DFT results

wurtzite GaN [P63mc], Al on Ga's site next to Mn on Ga's site, charge +1, spin 3/2, about C1 symmetry, nucleus: Ga with 4 N at 1.93 to 1.95 Å, 3.24 Å from the atom with the most spin
functional: DFT-HSE06
⁶⁹Ga quadrupole coupling constant: 7.84 MHz
electric field gradient asymmetry parameter: 0.54
site spin magnetisation (Voronoi-cell integration): 0.013 electrons
net s-electron spin within the atom's projector augmented-wave sphere: 0.004 electrons
p-projected spin magnetization within the atom's PAW sphere: 0.008 electrons
d-orbital spin population in the atom's PAW sphere: 0.003 electrons